Calculated properties

[PBE] HfZrSe2S2, sheet (remark: doubtful: it includes the strain energy of another functional's geometry): energy of mixing from HfZrS4 and HfZrSe4 as such sheets = 0.895 meV/atom